With r2SCAN meta-GGA, we obtain for trigonal Sc4ZrTiO2 (scandium zirconium titanium oxide) (P-3m1) (2/2 superlattice) an electronic density of states near the Fermi level (within about 0.4 eV) of 0.862 states/eV per atom.
With TASK, we obtain for W2IrPt5 (Amm2) an electronic density of states near the Fermi level (within about 0.4 eV) of 0.570 states/eV per atom.
With r2SCAN+SOC, we obtain for monoclinic intermetallic CuPtAl3 (P2/c) (2/2 superlattice) (remark: doubtful: the k-mesh, or the interpolation on it, may be too coarse) an electronic density of states near the Fermi level (within about 0.4 eV) of 0.175 states/eV per atom.
Calculations on ZrSnS2TeSe (Pm) (1 + 1 superlattice) with DFT-LDA yield an electronic density of states near the Fermi level (within about 0.4 eV) of 0.244 states/eV per atom.
Calculations on VPt4 (I4/m) with optB86b-vdW yield an electronic density of states near the Fermi level (within about 0.4 eV) of 1.158 states/eV per atom.
Calculations on trigonal ScAlTe2 (scandium aluminum telluride) (P-3m1) (4/4 superlattice) with HSE06 hybrid DFT yield an electronic density of states near the Fermi level (within about 0.4 eV) of 0.367 states/eV per atom.
With GGA-PBEsol, we obtain for cubic intermetallic LaCd3 (Fm-3m) an electronic density of states near the Fermi level (within about 0.4 eV) of 0.426 states/eV per atom.
With r2SCAN meta-GGA, we obtain for orthorhombic intermetallic HfPb2 (Cmcm) an electronic density of states near the Fermi level (within about 0.4 eV) of 0.424 states/eV per atom.
Calculations on orthorhombic TaMoRu2Si2 (tantalum molybdenum ruthenium silicide) (Pmm2) (2/2 superlattice) with r2SCAN meta-GGA yield an electronic density of states near the Fermi level (within about 0.4 eV) of 0.462 states/eV per atom.
With DFT-LDA, we obtain for B2 RhGa an electronic density of states near the Fermi level (within about 0.4 eV) of 0.455 states/eV per atom.
Calculations on rhombohedral intermetallic Cu3Ag3In2 (R-3m) (1/1 superlattice) with GGA-PBEsol yield an electronic density of states near the Fermi level (within about 0.4 eV) of 0.302 states/eV per atom.
Calculations on tetragonal Y3ZnN (yttrium zinc nitride) (P4/mmm) with TPSS yield an electronic density of states near the Fermi level (within about 0.4 eV) of 0.873 states/eV per atom.
Calculations on hexagonal intermetallic TaTi (P-6m2) (3/3 superlattice) with HSE06 hybrid DFT yield an electronic density of states near the Fermi level (within about 0.4 eV) of 0.915 states/eV per atom.
With GGA-PBEsol, we obtain for cubic Gd3InO (gadolinium indium oxide) (Pm-3m) an electronic density of states near the Fermi level (within about 0.4 eV) of 1.681 states/eV per atom, a spin polarization ratio near the Fermi energy of -65.88 % and a highest spin magnetic moment among all atomic sites of 6.792 μB.
With optPBE-vdW, we obtain for monoclinic AuMnS2 (gold manganese sulfide) (P2/c) an electronic density of states near the Fermi level (within about 0.4 eV) of 0.445 states/eV per atom, a spin polarization ratio near the Fermi energy of -65.86 % and a highest spin magnetic moment among all atomic sites of 1.976 μB.
With r2SCAN+SOC, we obtain for tetragonal intermetallic V5Cu (P4/mmm) an electronic density of states near the Fermi level (within about 0.4 eV) of 1.234 states/eV per atom.